sapphire (alumina), C substituting for Al adjacent to Ge substituting for Al | HSE06 hybrid DFT (remark: C_Al–Ge_Al(-3) has rearranged away from the named sites; the host may rearrange around C_Al–Ge_Al(-3)) | net spin moment (charge -3) 1 μB
monoclinic hafnium oxide, Ca substituting for Hf adjacent to N substituting for O | HSE06 hybrid DFT | net spin moment (charge +3) 0 μB | net spin moment (charge +2) 1 μB | net spin moment (charge +1) 2 μB | net spin moment (charge 0) 1 μB | net spin moment (charge -2) 1 μB | net spin moment (charge -3) 0 μB
zinc-blende GaAs [F-43m], N on As's site next to Se on As's site | HSE06 hybrid DFT (remark: the host may rearrange around N_As–Se_As(-1)) | net spin moment (charge -1) 0 μB
alpha-quartz silica, C substituting for O adjacent to Zr substituting for Si | HSE06 hybrid DFT (remark: the host may rearrange around C_O–Zr_Si(+1)) | net spin moment (charge +1) 1 μB
CuAu-I ordered In₀.₅Ga₀.₅As [P4̄m2, no. 115], Si substituting for In adjacent to Te substituting for As, long-range-ordered alloy | HSE06 hybrid DFT | net spin moment (charge +2) 0 μB
silicon-I, Au-vacancy complex | HSE06 hybrid DFT | net spin moment (charge -1) 0 μB
4H-silicon carbide, Ge substituting for Si adjacent to Sc substituting for Si | HSE06 hybrid DFT | net spin moment (charge 0) 1 μB | net spin moment (charge -1) 0 μB
wurtzite AlN [P63mc], C on N's site next to Si on Al's site | HSE06 hybrid DFT | net spin moment (charge +2) 2 μB | net spin moment (charge +1) 1 μB | net spin moment (charge 0) 0 μB
HfZrO4 [Pc], Ga on Hf's site next to Sc on Hf's site, an ordered alloy | HSE06 hybrid DFT (remark: the host may rearrange around Ga_Hf–Sc_Hf(0)) | net spin moment (charge 0) 0 μB
wurtzite GaN [P63mc], Cd on Ga's site next to a vacancy of Ga | HSE06 hybrid DFT (remark: Cd_Ga–v_Ga(0) can rearrange into a lower defect; the host may rearrange around Cd_Ga–v_Ga(0); Cd_Ga–v_Ga can rearrange into a lower defect) | net spin moment (charge 0) 0 μB
zinc-blende ZnSe, Zn-site vacancy adjacent to a H interstitial | HSE06 hybrid DFT (remark: the host may rearrange around v_Zn–H_i(+1)) | net spin moment (charge +1) 0 μB
monoclinic zirconia, C substituting for O adjacent to N substituting for O | HSE06 hybrid DFT (remark: a level of C_O–N_O may be missing) | net spin moment (charge +5) 0 μB | net spin moment (charge +3) 0 μB | net spin moment (charge +2) 1 μB | net spin moment (charge +1) 0 μB | net spin moment (charge -3) 0 μB
cubic indium oxide, Al substituting for In | HSE06 hybrid DFT | net spin moment (charge +1) 1 μB | net spin moment (charge 0) 0 μB
zinc-blende SiGe [F-43m], vacancy of Si next to interstitial O, an ordered alloy | HSE06 hybrid DFT (remark: v_Si–O_i(-1) can rearrange into a lower defect) | net spin moment (charge -1) 1 μB
monoclinic gallium oxide, F substituting for O adjacent to S substituting for O | HSE06 hybrid DFT | net spin moment (charge +3) 0 μB | net spin moment (charge +1) 0 μB
h-boron nitride [P6₃/mmc, no. 194], Be substituting for B adjacent to Be substituting for B | HSE06 hybrid DFT | net spin moment (charge +1) 3 μB | net spin moment (charge 0) 2 μB | net spin moment (charge -1) 1 μB | net spin moment (charge -2) 0 μB
wurtzite zinc oxide [P6₃mc, no. 186], Na substituting for Zn adjacent to Na substituting for Zn | HSE06 hybrid DFT | net spin moment (charge -1) 1 μB | net spin moment (charge -2) 0 μB
alpha-quartz germanium dioxide, Hf substituting for Ge adjacent to a Ge-site vacancy | HSE06 hybrid DFT (remark: Hf_Ge–v_Ge(-4) may not be converged) | net spin moment (charge -4) 0 μB
2H-MoS2 [P63/mmc], N on S's site next to a vacancy of Mo | HSE06 hybrid DFT (remark: N_S–v_Mo(-1) can rearrange into a lower defect; N_S–v_Mo can rearrange into a lower defect; another spin is within 0.1 eV) | net spin moment (charge -1) 0 μB
cubic scandium oxide [Ia3̄, no. 206], Mg substituting for Sc adjacent to N substituting for O | HSE06 hybrid DFT (remark: Mg_Sc–N_O(+4) can rearrange into a lower defect; the host may rearrange around Mg_Sc–N_O(+4)) | net spin moment (charge +4) 0 μB
hexagonal lanthanum oxide, F substituting for O adjacent to a La-site vacancy | HSE06 hybrid DFT (remark: the host may rearrange around F_O–v_La(0); F_O–v_La can rearrange into a lower defect) | net spin moment (charge 0) 0 μB